Computed values

Task: estimate the DFT-HSE06 result for Ta substituting for Nb (next to 4 Ge, 4 Nb, 4 Ni and 1 Si) in Nb2Ni2GeSi (P4mm) (1 in 8).
Answer: N(E) within ~0.4 eV of E_F 0.546 states/eV per atom

Task: estimate the SCAN+rVV10 result for monoclinic Si8Ge3C3Sn2 (Pm).
Answer: N(E) within ~0.4 eV of E_F 0.104 states/eV per atom

Q: What does r2SCAN+rVV10 give for substitutional bismuth on the tellurium site in trigonal Pt3TeSSe4 (P3m1) (1 in every 4 substituted)?
A: The N(E) within ~0.4 eV of E_F is 0.218 states/eV per atom.

Task: estimate the DFT (LDA) result for tetragonal Ti8MoRh23 (P4/mmm).
Answer: N(E) within ~0.4 eV of E_F 0.856 states/eV per atom

Task: estimate the DFT-HSE06 result for tetragonal Lu2Ni2Sn (P4/mbm).
Answer: N(E) within ~0.4 eV of E_F 0.375 states/eV per atom

Task: estimate the DFT-r2SCAN result for hexagonal Mg2Cu3Ga (P6_3/mmc).
Answer: N(E) within ~0.4 eV of E_F 0.264 states/eV per atom

Task: estimate the AM05 result for a neutral magnesium-site vacancy in tetragonal MgAuCu2 (P4/mmm) (32 atoms/cell).
Answer: N(E) within ~0.4 eV of E_F 0.304 states/eV per atom

Q: What does MS-B86bl give for AuCu2Zn (P4/mmm)?
A: The N(E) within ~0.4 eV of E_F is 0.306 states/eV per atom.

Q: What does optB88-vdW give for a neutral hydrogen-site vacancy in trigonal K2MgCoH6 (P-3) (30 atoms/cell)?
A: The N(E) within ~0.4 eV of E_F is 0.233 states/eV per atom.

Q: What does r2SCAN+SOC give for substitutional chlorine on the boron site (8-fold site) in orthorhombic CaW2B6 (Immm) (1 in every 18 substituted)?
A: The N(E) within ~0.4 eV of E_F is 0.245 states/eV per atom.

Q: What does DFT (LDA) give for TlCr3Se5 (P-1)?
A: The N(E) within ~0.4 eV of E_F is 0.277 states/eV per atom, the spin polarization around the Fermi energy is 77.77 % and the largest local magnetic moment (spin contribution) is 3.249 μ_B.

Task: estimate the DFT-HSE06 result for a neutral C vacancy (site 2 of 3) in Si5C3 (P3m1) (32-atom cell).
Answer: N(E) within ~0.4 eV of E_F 0.083 states/eV per atom

Q: What does DFT-PBEsol give for C54 TiGe2 (Fddd)?
A: The N(E) within ~0.4 eV of E_F is 0.371 states/eV per atom.

Task: estimate the r2SCAN+D3(BJ)-ATM result for trigonal Sc3RuGa3Ge2 (P31m).
Answer: N(E) within ~0.4 eV of E_F 0.267 states/eV per atom

Q: What does DFT-HSE06 give for substitutional antimony on the germanium site (site 1 of 4) in trigonal Ge4Si5C3 (P3m1) (1 in every 12 substituted)?
A: The N(E) within ~0.4 eV of E_F is 0.085 states/eV per atom.

Q: What does DFT-PBEsol give for monoclinic Hf4Ta4GaSi3 (P2)?
A: The N(E) within ~0.4 eV of E_F is 0.491 states/eV per atom, the G_VRH is 120.9 GPa, the Young's modulus (Voigt–Reuss–Hill average) is 296.2 GPa, the frequency of the highest optical mode at Γ in the computed cell is 388.9 cm^-1, the enthalpy of mixing ΔH_mix from the Ima2 end members HfTaGa and HfTaSi is -3.286 meV per atom and the Hill-averaged Poisson ratio is 0.225.